DFT-PBEsol predicts that ZrO2 with the monoclinic P21/c structure, Bi acceptors on 18.8% of the cation sublattice, O-site vacancies (4.69%) providing charge compensation (fully relaxed, single Zr26Bi6O61 SQS) (remark: not checked against measurements; a more distorted form of the stress-free polar phase is lower) has an energy relative to the polar Pca21 phase of -3.1 meV per formula unit.
DFT-PBEsol predicts that tetragonal (P42/nmc) HfO2 with Lu on 12.5% of the cation sites and Ta on 12.5% of the cation sites (stress-free, one quasi-random Hf24Lu4Ta4O64 cell) (remark: the same calculation in r2SCAN+rVV10 missed its lab check) has an energy relative to the polar Pca21 phase of 37.2 meV per formula unit.
DFT (LDA) predicts that monoclinic (P21/c) HfO2 with Sm on 6.25% of the cation sites and compensating vacancies on 1.56% of the O sites (stress-free, one quasi-random Hf30Sm2O63 cell) (remark: not checked against measurements) has an energy relative to the polar Pca21 phase of -31.0 meV per formula unit.
DFT (LDA) predicts that Hf0.5Zr0.5O2 with the monoclinic P21/c structure, Gd acceptors on 6.25% of the cation sublattice, O-site vacancies (1.56%) providing charge compensation (fully relaxed, single Hf15Zr15Gd2O63 SQS) (remark: not checked against measurements) has an energy relative to the polar Pca21 phase of -29.6 meV per formula unit.
DFT (LDA) predicts that ZrO2 + 3.12 at.% Ni (cation basis), orthorhombic Pbca, antipolar, with 1.56% of O sites empty to balance the dopant charge (fully relaxed, single Zr31NiO63 SQS) (remark: not checked against measurements) has an energy relative to the polar Pca21 phase of -4.1 meV per formula unit.
HSE06 on r2SCAN+rVV10 geometries predicts that ZrO2 + 6.25 at.% Lu (cation basis), orthorhombic Pbca, antipolar, with 1.56% of O sites empty to balance the dopant charge (fully relaxed, single Zr30Lu2O63 SQS) (remark: not checked against measurements) has an energy relative to the polar Pca21 phase of -3.6 meV per formula unit.
r2SCAN+rVV10 predicts that monoclinic (P21/c) Hf0.5Zr0.5O2 with Y on 3.12% of the cation sites, Gd on 3.12% of the cation sites and compensating vacancies on 1.56% of the O sites (stress-free, one quasi-random Hf15Zr15YGdO63 cell) (remark: not checked against measurements) has an energy relative to the polar Pca21 phase of -24.9 meV per formula unit.
DFT-PBEsol gives monoclinic P21/c Hf0.5Zr0.5O2 with 6.25% Si substitution on the cation sublattice and 3.12% uncompensated vacancies on the O sublattice (fully relaxed, single Hf15Zr15Si2O62 SQS) (remark: not checked against measurements; the polar phase is strongly distorted) an energy relative to the polar Pca21 phase of -39.6 meV per formula unit.